Computed values

- monoclinic hafnium oxide, hafnium-site indium complexed with a lithium interstitial (In_Hf–Liᵢ), in its lowest form at each charge: DD-r2SCAN (remark: the supercell may bias an open shell's anisotropy; not checked against measurements) strain derivative of the defect formation energy, dE_f/dε, for biaxial tension in the (001) plane, q = +1, EF at the VBM -95 meV/%, strain sensitivity of the charged-state formation energy at the VBM, q = +1, uniaxial tensile stress along [100], signed per unit tensile strain -54 meV/%
- β-gallium oxide (C2/m, monoclinic), gallium-site iron complexed with a lithium interstitial (Fe_Ga–Liᵢ), in its lowest form at each charge: DD-r2SCAN (remark: the supercell may bias an open shell's anisotropy; not checked against measurements) strain derivative of the defect formation energy, dE_f/dε, for biaxial tension in the (001) plane, q = +1, EF at the VBM -186 meV/%, strain sensitivity of the charged-state formation energy at the VBM, q = +1, uniaxial tensile stress along [100], signed per unit tensile strain -109 meV/%
- sapphire (alumina), aluminum-site hafnium complexed with an aluminum-site vacancy (Hf_Al–V_Al), in its lowest form at each charge: DD-r2SCAN (remark: the supercell may bias an open shell's anisotropy; not checked against measurements) strain derivative of the defect formation energy, dE_f/dε, for biaxial tension in the (001) plane, q = -1, EF at the VBM -318 meV/%, strain derivative of the defect formation energy for uniaxial stress along [100] (tensile strain positive), charge state -1, EF at the VBM, minimum over defect orientations -148 meV/%, strain coefficient of the formation energy (tension positive) for uniaxial loading along [100] with free lateral relaxation, most positive over orientations, charge -1, Fermi level at EV -48 meV/%